| Crystal | System | Theory | Remark | Result |
|---|---|---|---|---|
| Ge dangling bond (backed by two O and one Ge) with added OH near the interface of GeO2 on Ge(001) (model 2) | a-GeO2 side of interface 1, d = 1.2 Å | DFT (r2SCAN) | one site in one model; the site was built around H, so may be tight; a lower structure may be missing; not checked against measurements | binding energy (positive if bound) relative to a free OH radical, charge 0 before and after 4.32 eV; binding energy (bound if positive) w.r.t. the free OH radical, p-type limit with EF at the VBM of Ge 4.01 eV; ΔEb (positive if bound) vs. free •OH, EF = (E_VBM + E_CBM)/2 of Ge 4.14 eV; OH binding energy vs. the free radical, positive when bound, EF at the Ge CBM 4.19 eV |
| Ge dangling bond (backed by two Ge and one Si) with added OH near the interface of SiO2 on relaxed Si0.25Ge0.75(001) | z = 0.5 Å into Si0.25Ge0.75, with z = 0 at interface 2 | HISS | one site in one model; the site was built around H, so may be tight; a lower structure may be missing; the passivant doesn't stay bonded at the defect; the defect moves or rebonds away from this site; its rebonding leaves an atom further out short of a bond; its depth differs with its charge; not checked against measurements | binding energy (positive if bound) relative to a free OH radical, charge -1 before and after 2.46 eV |
| Ga dangling bond with three N back-bonds and added OH near the SiO2 interface on the polar faces of GaN | depth 0.6 Å in the GaN, Ga-polar (0001) face against SiO2, interface 1 | HISS | one site in one model; the site was built around H, so may be tight; a lower structure may be missing; the passivant also bonds to other atoms; not checked against measurements | binding energy (positive if bound) relative to a free OH radical, charge +1 before and after 1.68 eV; binding energy (positive if bound) relative to a free OH radical, charge 0 before and after 4.60 eV; binding energy (positive if bound) relative to a free OH radical, Fermi level at mid-gap of GaN 3.22 eV; binding energy of OH (positive for bound) referenced to the free OH radical, EF at the conduction-band minimum of GaN 4.60 eV |
| C dangling bond (backed by three Si) with added OH near the interface of Al2O3 on 4H-SiC(0001) | d = 1.0 Å into 4H-SiC, interface 2: Al2O3/C-face 4H-SiC(000-1) | hybrid DFT (HSE06) | one site in one model; the site was built around H, so may be tight; a lower structure may be missing; includes a wider rearrangement of the stack; involves a charge that breaks a bond of the interface's own; its depth differs with its charge; not checked against measurements | binding energy (positive if bound) relative to a free OH radical, charge -1 before and after 3.21 eV; binding energy (positive if bound) relative to a free OH radical (Fermi level at mid-gap of 4H-SiC) 4.41 eV |